Computed values

With HSE06 on r2SCAN+rVV10 geometries, we obtain for rock-salt MgO with 1 Zr and 2 Li on Mg sites in a 16-formula-unit supercell (most stable ordering identified (Cm), optimized at zero stress) (remark: not checked against measurements) a theoretical band gap of 6.44 eV.
With rev-vdW-DF2, we obtain for RuH2(PF3)4(a) → RuH(PF3)4(a) + H(a) on the Ru(0001) surface with a preadsorbed oxygen density of 7.5 atoms/nm² (cell cross-section 1.59 nm^2) a Ru-H bond length in the transition state (breaking bond) of 2.73 angstrom, a ν_imag of the transition state (magnitude, slab frozen) of 494 cm^-1, a q_Bader(ads) at the TS of -0.30 e and a ZPE correction to Ea,fwd of 0.02 eV.
Calculations on the Au_i defect in sphalerite zinc telluride with r2SCAN+rVV10 (remark: this charge state isn't settled) yield a nearest-neighbour distance dNN of Au (neighbour: Zn), charge 0 of 2.61 angstrom and a nearest-neighbour distance dNN of Au (neighbour: Zn), charge -1 of 2.56 angstrom.
With PBEsol ΔSCF on r2SCAN+rVV10 geometries, we obtain for a surface Hf atom (bonded to 6 O, and to O of the adsorbate; 1.1 Å below the adsorbate-free surface's top heavy atom) beside intact adsorbed H2O2 on hydroxylated monoclinic HfO2(001) surface (7.6 bridging OH/nm²) (0.95 nm⁻² coverage) (remark: its lab check passed, but had no case like this; less sure for a transition metal in a compound) a ΔBE(Hf 4f7/2) vs. the substrate peak of 0.01 eV.
With r2SCAN-D4/SMD//B3LYP-D4 with 12 explicit outer waters, we obtain for the aqueous complexation reaction [Rh(NH3)(H2O)5]3+ + NH3 = [Rh(NH3)2(H2O)4]3+ + H2O (remark: the same calculation in ωB97M-V/SMD missed its lab check; the method's mean absolute error on like measurements is 2.9 log units) a log10 of the association constant at 25 °C of 9.0.
With r²SCAN, we obtain for the (Mg_Ga–Mn_Ga) defect complex in wurtzite gallium mononitride (space group No. 186) (lowest-energy configuration for each charge state) (remark: not checked against measurements) an acceptor level (0/1-) above Ev of 1.26 eV, a ∂(ε(0/-1) − E_VBM)/∂P of 12 meV/GPa and a rate of change with pressure of EC − ET for the (0/-1) level of 23 meV/GPa.
With r²SCAN, we obtain for Zn diffusion along the coincidence interface between Cu (111) and the (0001) face of β-Si3N4 (domain-matched at 9:1 surface unit cells, 0° twist, Si3N4 carrying strains of -0.3% and -0.3%) (remark: this method missed its lab check; an idealized interface; may depend on the cell's width) an energy barrier for Zn interstitial or interstitialcy migration along [-101] of 1.85 eV and an energy barrier for Zn interstitial or interstitialcy migration along [1-21] of 1.85 eV.
Calculations on a C atom (in C5H2F6O2; bonded to 3 F and C; C-F 1.34 Å, C-C 1.52 Å) of reacted hexafluoroacetylacetone (enol) (inserted into a surface Si-Si bond) on Si(100)-(2×1) with the dangling bond of every dimer atom saturated by one F (0.85 nm⁻² coverage) with r2SCAN ΔSCF on r2SCAN+rVV10 geometries (remark: not checked against measurements; other products may be lower) yield a C 1s core-level shift (CLS) referenced to C in gas-phase hfacH bound to 3 F and C with bond lengths to heavy atoms of 1.32, 1.34, 1.35 and 1.54 Å of -0.98 eV, an initial-state part of the C 1s shift (relative to C bonded to 3 F and C in gaseous Hhfac, 1.32, 1.34, 1.35 and 1.54 Å from its heavy neighbours) of 0.10 eV and a final-state (screening) part of the C 1s shift (relative to C bonded to 3 F and C in gaseous Hhfac, 1.32, 1.34, 1.35 and 1.54 Å from its heavy neighbours) of -1.08 eV.
With LAK on r2SCAN geometries, we obtain for an O atom (bonded to 2 In, 1 Ga and 1 Zn at 1.87 to 2.34 Å) in amorphous 1:3:2 indium-gallium-zinc oxide (defect-free, melt-quenched sample 6) (remark: such values missed their lab check; a learned potential made the glass; the sign means little, as η is near 1) a ¹⁷O quadrupole coupling C_Q (eQV_zz/h) of 2.31 MHz.
Calculations on a Ga atom (neighbours O at 1.79, 1.82, 1.89 and 1.90 Å; nearest metal Ga at 2.89 Å; 4.61 Å from the defect) at an O vacancy with two H 2.3 and 2.4 Å away (charge +1; as H2; the missing O was bonded to 3 Ga; the metals nearest to the vacant site are Ga at 1.7 Å, Ga at 2.6 Å, Ga at 2.8 Å, Ga at 2.9 Å and Ga at 3.4 Å) in a-Ga-Zn-O (cation ratio Ga:Zn = 5:1) with HSE06 on r2SCAN geometries (remark: a learned potential made the glass; this form is never the stable one in HSE06) yield a s-projected atomic spin population (PAW sphere) of 0.001 electrons, a p-projected spin density integrated over the atomic PAW sphere of 0.001 electrons and a nd↑ − nd↓ in the atom's PAW sphere of 0.000 electrons.
Calculations on an N atom (in C8H24N4Ta; bonded to 2 C and Ta, and to Zr of the surface; one of 2 alike) of the adsorbed product of the step O-H* + Ta(NMe2)5 → O-Ta(NMe2)4* + HNMe2 on hydroxylated monoclinic ZrO2(001) surface (7.5 bridging OH/nm²) (0.93 nm⁻² coverage) with r2SCAN ΔSCF on r2SCAN+rVV10 geometries (remark: its lab check passed, but had no case like this; the product may have lower forms) yield a binding energy Eb of the nitrogen 1s level with respect to the vacuum level of the surface without adsorbates (calibrated to one measured line) of 402.63 eV.
Calculations on the band of the O-H stretch of weakly hydrogen-bonded OH bonded to Si (the lower in wavenumber of 2 such; one mode per cell) at the reacting site after the step O-MoOCl3* + H → O-MoOCl2* + HCl (earlier: MoOCl4 binds at O-H and loses Cl as HCl) on α-cristobalite SiO2(101) surface with 4.9 single silanol groups per nm² (supercell cross-section 1.6 nm²) with r2SCAN+rVV10 (remark: such values missed their lab check in r2SCAN+rVV10; the product may have lower forms; rough for a hydrogen-bonded group) yield an anharmonic wavenumber estimated from a Morse potential of 3498 cm^-1.
With r²SCAN, we obtain for a pair of substitutional manganese (replacing molybdenum) and interstitial hydrogen atoms in Mo (molybdenum) (space group No. 229) (108-site supercell, pair separation 1.75 Å, 2 common host neighbors, H coordinated by 3 Mo) (remark: the functionals find different magnetic states; this functional magnetizes the host in some of these cells, perhaps spuriously) an atomic magnetic moment of manganese of 3.38 Bohr magnetons and an atomic magnetic moment of hydrogen of 0.01 Bohr magnetons.
With HSE06, we obtain for the (As_Ga–Te_As) defect complex in ZB gallium monoarsenide (charge 0, spin 1/2, about C3v symmetry, nucleus: As with 3 Ga at 2.44 to 2.45 Å and 1 As at 2.51 Å, 2.51 Å from the atom with the most spin, mean of 3 alike) (remark: the isotropic part lacks core polarization; in a test radical the isotropic part was over 25% off the all-electron value) an arsenic-75 hyperfine tensor eigenvalue with the smallest absolute value of 96.3 MHz, a ⁷⁵As hyperfine principal component A2 (ordered by magnitude) of 96.3 MHz and an arsenic-75 hyperfine tensor eigenvalue with the largest absolute value of 199 MHz.
Calculations on Cd on Ga's site next to O on P's site in zinc-blende GaP (space group F-43m) (charge -2, Cs symmetry) with HSE06 at r2SCAN's lattice yield an average distance between the defect O and its 2 neighbouring Ga atoms in a supercell of 64 lattice sites sampled at a single k-point of 1.864 angstrom.
Calculations on an F atom (in FXe; bonded to Xe) of reacted XeF2 (split into FXe (on O) and F (on In)) on clean In2O3(111) (bixbyite, space group Ia-3) (0.56 nm⁻² coverage) with r2SCAN ΔSCF on r2SCAN+rVV10 geometries (remark: not checked against measurements; other products may be lower; less sure, as electrons probably drifted into a level that the hole pulls down; a charge-transfer final state, so the main line may lie higher) yield a F 1s binding energy shift relative to F bonded to Xe in gas-phase XeF2 of -2.62 eV and a core-hole screening part of the F 1s CLS relative to F bonded to Xe in an isolated XeF2 molecule of -1.78 eV.
With LDA, we obtain for a bilayer of ZrSSe (Se-Zr-S from the bottom) on ZrSSe (S-Zr-Se from the bottom) in AbC AcB stacking (stacking notation starts at the bottom, capitals mark anions) (remark: not checked against measurements) a valence-band maximum (VBM) vs. vacuum above the slab of -5.760 eV and an energy of the conduction band bottom with the top-side vacuum level set to zero of -5.398 eV.
With HSE06, we obtain for the Ta_i defect in beta-trisilicon tetranitride (overall spin moment 1 μB when the defect charge is 0, 0 μB when it is -1, metastable arrangement when it is -1) (remark: one charge is never the lowest (negative U); such values missed their lab check) a reorganisation energy λ for q = 0, starting at the q = -1 equilibrium geometry of 0.48 eV, a SHR in charge state 0, from the geometry of charge state -1 of 5.9, a ħΩ (charge 0, 0/-1 configuration coordinate) of 63 meV, a reorganisation energy λ for q = -1, starting at the q = 0 equilibrium geometry of 0.45 eV, a SHR in charge state -1, from the geometry of charge state 0 of 5.7 and a ħΩ (charge -1, 0/-1 configuration coordinate) of 60 meV.
Calculations on a Ga atom (neighbours O at 1.81, 1.85 and 1.87 Å; H at 1.59 Å; nearest metal In at 3.35 Å; 1.59 Å from the defect) at an O vacancy holding one H (charge -1; as H on metal; the missing O was bonded to 3 Ga; nearest metals Ga at 1.6 Å, Ga at 2.1 Å, Ga at 2.9 Å, In at 3.1 Å and In at 3.4 Å) in a-In-Ga-O (cation ratio In:Ga = 1:2) with LAK ΔSCF on r2SCAN geometries (remark: not checked against measurements; a learned potential made the glass; metals trap two of the electrons, and in HSE06 such forms are almost never as stable as charge +1; includes a lasting rearrangement of the glass; without the cell's charged background, about 0.2 eV higher per unit of positive charge) yield a Ga 2p binding energy relative to the average for gallium in the defect-free film of -0.18 eV.
With HSE06, we obtain for In adatom on a freestanding 1T-phase SnSe2 monolayer (remark: a carrier spreads over the cell; such sites, shapes and spins missed their lab check) a total spin moment, charge state 0 of 1 Bohr magnetons, a d_min(In–Se) in charge state 0 of 3.04 angstrom, a perpendicular height of the In atom above the sheet's outermost atomic plane for q = 0 of 2.11 angstrom and a Bader charge of In for the defect in charge state 0 of 0.66 e.
Calculations on gaseous SOBr2 (name: thionyl bromide) with binary-encounter-Bethe (BEB) theory on Hartree-Fock orbitals with an ωB97M-V threshold (remark: this method missed its lab check) yield a maximum total electron ionization cross section σ_max of 11.4 Å².
Calculations on the Sr_Ga defect in beta-gallium sesquioxide (Ga site with O coordination number 6 and average bond distance 2.00 Å, supercell moment 1 μB for charge +2, 2 μB for charge +1) with HSE06 (remark: the same atoms are lower as another defect; the spin is unsure; may be a broken-symmetry spin state) yield a generalised configuration coordinate offset ΔQ between the +2 and +1 charge states of 2.45 amu^½ Å and a maximum atomic displacement between charge states +2 and +1 of 0.25 angstrom.
Calculations on Ga on Al's site next to interstitial H in wurtzite AlN (space group P63mc) (charge -1, Cs symmetry, local vibrational mode: the highest of 3) with RPBE at r2SCAN's lattice yield an ω_harm of 1655 cm^-1.
With DD-r2SCAN, we obtain for Y on Zr's site next to interstitial H in HfZrO4 (space group Pc) (net spin 0 μB at charge 0 and 1 μB at charge -1) (remark: one charge is never the lowest (negative U); from an extrapolated curve; such barriers missed their lab check, and real ones can be far lower) a classical electron trapping barrier from configuration-coordinate potential energy curves, defect charge 0 before capture of 0.07 eV and an Eb (Marcus), electron capture, q = 0 of 0.09 eV.